DFT results

## orthorhombic Nd4O4Se3 (Amm2, orthorhombic)
r2SCAN+SOC results
undoped conductivity over relaxation time (a, 900 K): 0.0013 ×10¹⁸ per Ω m s
undoped conductivity over relaxation time (b, 900 K): 0.00012 ×10¹⁸ per Ω m s
undoped conductivity over relaxation time (c, 900 K): 2e-05 ×10¹⁸ per Ω m s

## tetragonal AuBaTeF (P4/nmm, tetragonal)
r2SCAN+SOC results
remark: The undoped crystal's own electrons and holes change the coefficient by 10 μV/K or more up to 10¹⁸ per cm³ at 900 K, and the second set's often at heavier doping and lower temperature too. Those values hang on the gap, and on giving electrons and holes the same relaxation time. r2SCAN usually makes a gap too narrow. HSE06 gives these bands a gap of 1.33 eV
undoped conductivity over relaxation time (a, 600 K): 0.0024 ×10¹⁸ per Ω m s
undoped conductivity over relaxation time (a, 900 K): 0.063 ×10¹⁸ per Ω m s
undoped conductivity over relaxation time (c, 600 K): 0.00011 ×10¹⁸ per Ω m s
undoped conductivity over relaxation time (c, 900 K): 0.0023 ×10¹⁸ per Ω m s